Task: estimate the N12 result for Ba3SrAg4Se6 (No. 8).
Answer: Ba2Ag2Se3–Sr2Ag2Se3 mixing energy (C2/m endmembers as reference) -6.838 meV/atom

Q: What does HSE06 give for ScCu4Zn (F-43m)?
A: The theoretical energy gap is 0.00 eV.

Q: What does PBEsol give for MgCrF6 (No. 148) (remark: without LO-TO splitting)?
A: The top zone-centre optical mode is 650 cm^-1.

Task: estimate the PET-OMat-S (machine-learned potential) result for zinc-blende BeSe ((001) in-plane biaxial strain of -1.5%).
Answer: volume 17.0 Å³ per atom

Task: estimate the HSE06 result for Hf4RhAg (No. 123).
Answer: theoretical energy gap 0.00 eV

Q: What does r2SCAN give for TiTaMoAl (No. 216)?
A: The lattice parameter a is 6.391 Å, the density is 8.951 g cm⁻³ and the avg. NN distance rNN is 2.767 Å.

Task: estimate the PET-OMAD-S+D3(BJ) (machine-learned potential) result for Y2ScGaN4 (No. 160).
Answer: compression modulus 188 GPa

Task: estimate the SCAN+rVV10 result for InGa2Sb3 (No. 119).
Answer: E_f -0.12 eV atom⁻¹

Q: What does r2SCAN+rVV10 give for Cu2InMnSe4 (No. 121)?
A: The volume is 23.0 Å³ per atom.

Q: What does HSE06 give for Fe7Al2 (No. 164) (at a pressure of 3 GPa)?
A: The D(E) averaged from about 0.2 eV below to about 0.2 eV above EF is 0.304 states/eV per atom, the spin polarisation near the Fermi level is -14.91 % and the largest single-site spin moment (m_max) is 3.006 μB.

Task: estimate the PET-OMat-S (machine-learned potential) result for WO3 (No. 113) ((100) in-plane biaxial strain of -0.75%) (remark: doubtful).
Answer: strain energy per atom 1.873 meV/atom and average in-plane stress (tensile positive) -2.784 GPa

Q: What does r2SCAN give for RbLi2PBr6 (R-3)?
A: The static dielectric constant κ is 15.5.

Task: estimate the PBEsol result for Sr2H3Br (No. 164).
Answer: ε∞ (isotropic average) 4.513, orientationally averaged refractive index in the long-wavelength limit 2.124 and extraordinary minus ordinary refractive index -0.104

Task: estimate the M06-2X result for Ga2Al2P3Sb (No. 8).
Answer: theoretical energy gap 3.46 eV

Task: estimate the B3LYP result for Cd2SSe (No. 115) ((110) in-plane biaxial strain of +3%).
Answer: theoretical energy gap 1.72 eV

Q: What does r2SCAN give for PbHg2TeSSe (P21) (remark: without LO-TO splitting)?
A: The top zone-centre optical mode is 263 cm^-1.

Task: estimate the PBEsol result for ZnSiAs2 (No. 160) (at a pressure of 6 GPa).
Answer: min. optical phonon freq. at Γ (imag. as negative) 52.66 cm^-1

Q: What does rVV10 give for C2BrNO (No. 2) (remark: without LO-TO splitting)?
A: The top zone-centre optical mode is 2211 cm^-1.

Task: estimate the PBEsol result for Sr4PtPd (No. 12) (with the lattice vectors of Ba4PtPd) (remark: without LO-TO splitting).
Answer: top zone-centre optical mode 117 cm^-1

Q: What does PET-OMat-S (machine-learned potential) give for Sc2TeS (No. 160) ((11-20) in-plane biaxial strain of +1%) (remark: without LO-TO splitting)?
A: The top zone-centre optical mode is 320 cm^-1.

Q: What does PBEsol give for Ga5P2AsSb2 (No. 119)?
A: The C33 is 103.0 GPa, the C44 is 48.41 GPa, the Poisson's ratio (Voigt–Reuss–Hill average) is 0.249, the estimated Vickers hardness (empirical correlation) is 6.000 GPa, the polycrystalline longitudinal sound velocity is 4.834 km s⁻¹ and the polycrystalline transverse sound velocity is 2.793 km s⁻¹.

Task: estimate the PET-OMat-S (machine-learned potential) result for RbK2AgO2 (No. 139).
Answer: min. optical phonon freq. at Γ (imag. as negative) 38.66 cm^-1

Task: estimate the PBEsol result for In2AlBSb4 (Amm2).
Answer: min. optical phonon freq. at Γ (imag. as negative) 32.47 cm^-1

Task: estimate the r2SCAN result for HfPt2Ga (P63/mmc) (+0.75% biaxial strain in the (11-20) plane).
Answer: volume 17.1 Å³ per atom